DFT results

formula	symmetry	system	theory	remark	result
PtAl2	Fm-3m	interstitial B (B(i)) diffusion, resting configuration: B substitutes for Pt and expels it, in 1 bar B2H6 + 1 bar H2, ideal dilute solution without compound formation	r2SCAN + harmonic transition-state theory	not checked against measurements; the lowest interstitial has a host atom off its site, which may take a high barrier to reach; in the undisturbed crystal it would dissolve less, bind to vacancies much more strongly and perhaps move faster; reaching this path from the most stable site may cost more; beyond the dilute limit, so only a formal value	log₁₀[Φ/(atoms m⁻¹ s⁻¹)] at 800 °C 15.2
NiAl	Pm-3m	Si diffusion via vacancies, initial Si substitution on the Ni sublattice with an Ni vacancy, most stable pair places Si on an Al site, chemical-potential bounds set by the pure elements or zero vacancy formation energy, no other compounds considered	r2SCAN meta-GGA	this method missed its lab check; an upper bound; diffusion in real samples may be far faster	Ni-rich activation energy for diffusion via equilibrium vacancies 3.03 eV; Al-rich activation energy for diffusion via equilibrium vacancies 1.97 eV
unpassivated (110) face of rutile-structured SnO2	-	ordered monolayer of the thiol C6HF5S (R-SH → RS* + H*, R = pentafluorophenyl, H* on a surface anion), Γ = 2.33 molecules nm⁻², 1/cell	r2SCAN+rVV10 on rev-vdW-DF2 geometries	this kind of calculation missed its lab check; sensitive to the slab's thickness; such changes were mostly too negative	work function shift ΔΦ on coating (vacuum-level step, excluding band bending) -0.31 eV
WO3 in non-crystalline form	-	reaction W-O + NH3 → W-NH2 + H-O of one molecule with one W-O bond, at the bond with the most stable TS found	rev-vdW-DF2 on r2SCAN+rVV10 geometries	barely checked against measurements; a learned potential made the glass; its cells are open ones, with large voids; probably about 0.2 eV too low, to judge by coupled cluster on molecules; the search is unsure in glasses with a metal	barrier height from the molecule's lowest-energy configuration adjacent to the bond 1.08 eV
a-Ga-Zn-O (cation ratio Ga:Zn = 5:1)	-	O atom (bonded to 3 Ga; to 2 Ga without the defect; 2.58 Å from the defect) at an O vacancy holding two H (charge 0; as two H on metals; the missing O was bonded to 3 Ga; nearest metals Ga at 1.7 Å, Ga at 1.9 Å, Ga at 2.0 Å, Ga at 3.2 Å and Zn at 3.2 Å)	r2SCAN meta-GGA	such values missed their lab check; a learned potential made the glass; includes a lasting rearrangement of the glass	C_Q(¹⁷O) 4.89 MHz; asymmetry parameter η of the electric field gradient tensor 0.11
bare monoclinic HfO2(-111)	-	S atom (in F3S; bonded to 3 F, and to O of the surface) of reacted SF4 (split into F3S (on Hf and O) and F (on Hf)), coverage 0.76 per nm²	r2SCAN on r2SCAN+rVV10 geometries	other products may be lower	ground-state q_Bader(S) 2.47 e
hexagonal La2O3	P-3m1	Al on La's site next to interstitial H, charge 0, spin 1/2, about C1 symmetry, nucleus: H with 1 O at 0.98 Å and 3 La at 2.69 to 2.92 Å, part of the defect, 2.69 Å from the atom with the most spin	r2SCAN on HSE06 geometries	this charge is never the stable one; the cell is far too small for this state	A_iso(¹H) 0.20 MHz; ¹H anisotropic hyperfine constant b (A∥ = a + 2b) 0.78 MHz; N↑ − N↓ in the atom's Voronoi cell 0.003 electrons
wurtzite-type Al0.67Sc0.33N(0001) capacitor with Ti-terminated TiN(111) electrodes at zero bias	-	8 cation planes thick, ordered alloy with zigzag chains of the rarer cation, rock-salt TiN strained to fit the film, single domain, with Al in place of the metal of the electrode's first plane at its top interface	TASK on r2SCAN+rVV10 geometries	not checked against measurements; the electrode is strained by up to 5.6%; an interface reacted	polarisation-induced change in mean electron barrier Δφn (both interfaces, up state minus down state) 0.02 eV
C interstitial near the Al2O3/4H-SiC(0001) interface	-	2.8 Å into the amorphous Al2O3 from interface 1, the Si face, (0001), of 4H-SiC against Al2O3, bonded to 1 Al + 2 O at charge +2, bonded to 2 Al + 1 H + 1 O at charge -2	HSE06 hybrid DFT	one site in one model; its rebonding leaves an atom further out short of a bond; the defect moves or rebonds away from this site	total spin magnetization in charge state -1 1 μ_B; C–H bond length, the shortest bond of the C atom, in charge state -1 1.107 Å; intrinsic atomic orbital charge, C atom, q = -1 -0.64 e; largest Hirshfeld-projected spin on any one atom, an Si atom, charge state -1 0.53 μ_B
TS3 (Si–N hydrolysis assisted by H3PO4, Si nitride model cluster Si(NH2)3-NH2, aqueous phase)	-	3 further explicit waters, etchant at 1 mol/L, associative path; at this point: H transfer	B3LYP-D4/C-PCM	-	length of the Si–N bond to the leaving group 1.801 Å; magnitude of the imaginary wavenumber 943 cm-1
a Ge dangling bond (backed by three Ge) near the interface of GeO2 on Ge(001)	-	0.9 Å into the Ge from interface 1, total charge 0, reaction: Ge-F + H2O → Ge-OH + HF	HISS	one path at one site in one model; an end point may not be fully relaxed; not checked against measurements	energy of reaction (final minus initial state) 0.12 eV
free-standing hexagonal BN monolayer with one B atom replaced by Hf	-	-	dielectric-dependent range-separated hybrid r2SCAN	-	equilibrium charge state at midgap 0.00 e; stable charge state, max. 1 e; q_min (stable charge states) -1 e
a-In-Zn-O (cation ratio In:Zn = 2:1)	-	O atom (bonded to 3 In and 1 Zn; 2.52 Å from the defect) at an O vacancy (charge +2; the missing O was bonded to 2 In and 1 Zn; nearest metals In at 2.1 Å, Zn at 2.4 Å, In at 3.0 Å, Zn at 3.0 Å and In at 3.2 Å)	r2SCAN meta-GGA	not checked against measurements; a learned potential made the glass; includes a lasting rearrangement of the glass; without the cell's charged background, about 0.2 eV higher per unit of positive charge; with the core hole its sign may differ	O 1s binding energy shift in the initial-state approximation, relative to the O mean in the pristine film 0.52 eV; ΔEB(O 1s, initial state) with respect to the same site in the defect-free cell 0.61 eV
hydroxylated wz-ZnO(0001) (5.6 μ-OH nm⁻²)	-	C atom (bonded to 3 H and Si; one of 3 alike) of intact adsorbed SiMe3(NMe2), θ = 0.92 nm⁻²	HSE06 ΔSCF on r2SCAN+rVV10 geometries	its lab check passed, but had no case like this; the slab has an unscreened polarization field; the slab's own field lowers the top's lines by roughly 0.2 eV against the substrate's; a bond of the surface opens	C 1s core ionization energy (relative to the vacuum level of the surface with no adsorbate, calibrated using one experimental peak) 288.45 eV
a-In–Ga–Zn–O with cation ratio In:Ga:Zn = 5:1:6	-	O atom (bonded to 1 In, 1 Ga and 1 Zn; to 1 In, 1 Ga and 2 Zn without the defect; 3.40 Å from the defect) at interstitial H (charge -1; as a hydroxyl; nearest metals Zn at 2.2 Å, Zn at 2.4 Å, In at 2.5 Å, Zn at 2.7 Å and In at 2.7 Å)	HSE06 on r2SCAN geometries	such values missed their lab check; a learned potential made the glass; it may ionize in a larger cell; metals trap two of the electrons, and in HSE06 such forms are almost never as stable as charge +1	C_Q(¹⁷O) 5.30 MHz
surface-hydroxylated m-ZrO2(-111) (4.5 OH_br/nm²)	-	O atom (bonded to C, and to Zr of the surface) of intact adsorbed acetone, θ = 0.75 nm⁻²	r2SCAN on r2SCAN+rVV10 geometries	a bond of the surface opens	ground-state q_Bader(O) -1.26 e; Bader charge on O in the core-hole state, including the charge of the hole -0.74 e; core-hole-induced increase in the adsorbate's Bader electron count (overestimates CT) 0.32
excess oxygen atom in a-VN	-	begun with parallel moments, mean over cells, without zero-point energy	r2SCAN on rescaled PBEsol geometries	not checked against measurements; this functional tends to overestimate metals' moments; a most stable site has a host atom moved to another place, and a lower one may have been missed; the glass itself settled at a site, which makes this unsure; the magnetic state may change with the impurity at a site; a learned potential made the glass	solution energy E_sol at the lowest-energy site (per atom, referenced to triplet O2 gas) -3.53 eV
gaseous Mn(OH)(acac)⁻	-	quintet, anion of: (acetylacetonato)(hydroxo)manganese	PBE0-D3(BJ)//ωB97X-D3(BJ)	-	spin-state splitting Eel(septet) − Eel(quintet) 0.22 eV
borophosphosilicate glass with three B and two P to 14 Si (modelled as Si28B6P4O75)	-	reaction B-O + HBr → B-Br + H-O of one molecule with one B-O bond, at one 1.38 Å bond picked for a low transition state, with the attacked B bonded to 3 O, and the leaving O to 1 B and 1 Si at an angle of 127° to the bond	r2SCAN on r2SCAN+rVV10 geometries	not checked against measurements; the glass is a bond-switching model	pre-reactive complex energy relative to the separated reactants (free molecule and empty glass) -0.23 eV
gaseous TeH(OtBu)	-	name: (tert-butoxo)hydridotellurium	B2GP-PLYP-D3(BJ)//ωB97X-D3(BJ)	not checked against measurements	ionization energy without geometry relaxation 8.21 eV; adiabatic electron affinity 0.72 eV; vertical photodetachment energy of the anion 1.73 eV
TaN	P-62m	point defect C(i), another low site, C takes a site of N and pushes that atom out, C next to 5 Ta, host N displaced off the lattice sites, 0.02 Å from the nearest ideal N site, displaced host atom 3.7 Å away	PBEsol on rescaled r2SCAN geometries	not checked against measurements; the lowest interstitial has a host atom off its site, which may take a high barrier to reach	energy relative to r2SCAN's most stable site (C next to 5 Ta, host N displaced off the lattice sites), without zero-point energy 0.04 eV
SiH3N(CH3)2* dissociation to SiH2N(CH3)2* + H* on the Ni/Si termination of NiSi(111), Cp-precovered at 1.9 nm⁻²	-	surface cell area 1.54 nm²	optB88-vdW//rev-vdW-DF2	the same calculation in rev-vdW-DF2 missed its lab check on clean surfaces' barriers; the saddle has no imaginary mode on a rigid slab; the saddle is mainly another motion than the bond's breaking; the clean surface's cell may differ in width; the clean surface's value is doubtful	transition-state destabilisation relative to the clean surface, both energies referenced to the gas (positive = less stable) 0.35 eV
amorphous In2O3	-	O atom (bonded to 4 In; 3.85 Å from the defect) at interstitial H (charge +1; as a hydroxyl; nearest metals In at 2.5 Å, In at 2.6 Å, In at 2.7 Å, In at 2.8 Å and In at 3.0 Å)	r2SCAN meta-GGA	not checked against measurements; a learned potential made the glass; without the cell's charged background, about 0.2 eV higher per unit of positive charge; with the core hole its sign may differ	O 1s binding energy shift in the initial-state approximation, relative to the O mean in the pristine film 0.51 eV; ΔEB(O 1s, initial state) with respect to the same site in the defect-free cell 0.15 eV
Al(N(CH3)2)2Br adsorbed on Al-terminated D023-ZrAl3(110)	-	-	rev-vdW-DF2	this method missed its lab check	binding energy to the surface (negative if bound) -3.04 eV; energy of formation from Al(s), HBr(g), CH4(g), NH3(g) and H2(g) -0.85 eV
transition-state structure for O diffusing into the Ru(10-10) slab	-	O adlayer at 14.4 atoms nm⁻², 10 per cell, its weakest-bound atom between the most stable site no deeper than 2.15 Å and the most stable site 2.15–4.3 Å deep, other adatoms left on the surface	rev-vdW-DF2	-	frozen-host vibration frequency of the oxygen atom for the softer of its two modes transverse to the path 611 cm-1; upper transverse-mode frequency of oxygen in the rigid-lattice approximation 734 cm-1
Ir(Me-amd)(CO)2 adsorbed on Ir(111) precovered with 6.2 CN per nm²	-	1.61 nm² cell, Me-amd: N,N'-dimethylacetamidinate	rev-vdW-DF2	this method missed its lab check on clean surfaces; the layer rearranges into a higher form than its reference, and a lower one may exist; the search may have missed a lower arrangement of the layer; it binds differently on the clean surface	E_ads − E_ads(clean surface), positive if weaker -0.34 eV
wurtzite GaN	P63mc	F on N's site next to Mn on Ga's site, charge -1, spin 5/2, about C1 symmetry, nucleus: Ga with 4 N at 1.91 to 1.96 Å, 3.19 Å from the atom with the most spin	r2SCAN on HSE06 geometries	-	⁶⁹Ga quadrupole coupling constant -9.05 MHz; N↑ − N↓ in the atom's Voronoi cell 0.009 electrons
2H-MoS2	P63/mmc	O on S's site next to O on S's site, 2H polytype, at the measured lattice, charge 0, D3h symmetry, local vibrational mode: the 4th highest of 4, mostly of atoms other than the defect's O and O, in a phonon gap	r2SCAN meta-GGA	-	kinetic energy fraction of the mode localised on the largest contributor of the 3 Mo neighbours at 2.06 Å from the defect O 0.22; fraction of the mode's kinetic energy on a Mo atom 2.06 Å from the defect's O atom (2nd largest fraction among 3 such atoms) 0.21; 3rd highest kinetic energy distribution (KED) fraction among the 3 molybdenum atoms 2.06 Å from the defect's oxygen 0.20
diffusion of the pair of substitutional W and a vacancy on Si sites along the (211) twin boundary in C11b MoSi2	-	-	DFT (PBEsol)	not checked against measurements; may be too low, as the bulk's cell is small	energy of the defect at the boundary minus that of the same defect in bulk MoSi2 -2.60 eV
bare AlN(10-10)	-	ordered monolayer of the amine C18H39N (R-NH2 → RNH2*, R = octadecyl)	r2SCAN+rVV10 on rev-vdW-DF2 geometries	not checked against measurements; a small difference, which magnifies errors; at one density or more, protons moved, so the layer isn't quite the equation's product	reaction energy per additional molecule as coverage goes from 2.59 to 3.24 nm⁻² (negative if favourable) -3.9 eV; reaction energy per additional molecule as coverage goes from 3.24 to 4.32 nm⁻² (negative if favourable) -4.1 eV
a-In–Ga–Zn–O with cation ratio In:Ga:Zn = 1:3:6	-	metal with a share of the trapped electrons at an O vacancy holding one H (charge -1; with two electrons trapped on metals)	HSE06 ΔSCF on r2SCAN geometries	not checked against measurements; a learned potential made the glass; most sites may ionize in a larger cell; some sites aren't minima in HSE06; some sites include a lasting rearrangement of the glass; most sites are probably less stable than at charge +1	1σ spread of the In 3d core-level binding-energy shift over 8 sites where that atom is In 0.34 eV
reaction SiHCl3* → SiHCl2* + Cl* on Si-terminated CoSi2(111) precovered with 3.4 acac per nm²	-	1.49 nm² cell, acac: acetylacetonate	optB88-vdW//rev-vdW-DF2	the same calculation in rev-vdW-DF2 missed its lab check on clean surfaces' barriers; the layer has a lower arrangement that the search missed; the barrier may be too high, as the path starts above the reactants' lowest state; counts from the reactant's rearranged layer; the top may be too high, as its layer is in a higher form than the reactant's; the barrier may be too low, as DFT didn't follow the whole path	transition-state energy referenced to the vapour-phase reactant 1.33 eV